At the r2SCAN+rVV10 level, MgTe [P6<sub>3</sub>/mmc] (temperature: 300) shows a κ<sub>L</sub> along the highest-κ direction at 300 K (r2SCAN, BTE) of 2.59 W/m·K, a directionally averaged lattice thermal conductivity κ<sub>l</sub> at 300 K for a monoisotopic composition (Peierls–Boltzmann equation, r2SCAN) of 2.34 W/m·K, a Γ<sub>4ph</sub>/Γ<sub>total</sub> of heat-carrying phonons at 300 K (r2SCAN, BTE) of 9.4 %, a Λ<sub>50</sub> at 300 K (phonon BTE, r2SCAN) of 16.6 nm, a r2SCAN-BTE κ<sub>l</sub> ∥ a at 300 K of 2.17 W/m·K and a κ<sub>lat</sub>,b (300 K, BTE, r2SCAN) of 2.17 W/m·K. According to DFT (r2SCAN), InO [I4/mmm] (temperature: 300) has a κ<sub>L</sub> along the highest-κ direction at 300 K (r2SCAN, BTE) of 25.08 W/m·K, a directionally averaged lattice thermal conductivity κ<sub>l</sub> at 300 K for a monoisotopic composition (Peierls–Boltzmann equation, r2SCAN) of 23.51 W/m·K, a Γ<sub>4ph</sub>/Γ<sub>total</sub> of heat-carrying phonons at 300 K (r2SCAN, BTE) of 6.3 %, a Λ<sub>50</sub> at 300 K (phonon BTE, r2SCAN) of 121.4 nm, a r2SCAN-BTE κ<sub>l</sub> ∥ a at 300 K of 25.08 W/m·K and a κ<sub>lat</sub>,b (300 K, BTE, r2SCAN) of 25.08 W/m·K. According to DFT (r2SCAN), AlF3 [Fd-3m] (temperature: 300, grain: 1) has a κ<sub>L</sub> along the highest-κ direction at 300 K (r2SCAN, BTE) of 13.92 W/m·K, a directionally averaged lattice thermal conductivity κ<sub>l</sub> at 300 K for a monoisotopic composition (Peierls–Boltzmann equation, r2SCAN) of 13.92 W/m·K, a Γ<sub>4ph</sub>/Γ<sub>total</sub> of heat-carrying phonons at 300 K (r2SCAN, BTE) of 4.3 %, a Λ<sub>50</sub> at 300 K (phonon BTE, r2SCAN) of 53.3 nm, a r2SCAN-BTE κ<sub>l</sub> ∥ a at 300 K of 13.92 W/m·K and a κ<sub>lat</sub>,b (300 K, BTE, r2SCAN) of 13.92 W/m·K. Experiment gives AlF3 (phase not stated) a thermal conductivity of 0.31 W/(m K) (cross-plane, 0.194-0.544 um film on sapphire). At the DFT (r2SCAN) level, Mg<sub>4</sub>Nb<sub>2</sub>O<sub>9</sub> [P-3c1] shows a κ<sub>L</sub> along the highest-κ direction at 300 K (r2SCAN, BTE) of 7.77 W/m·K.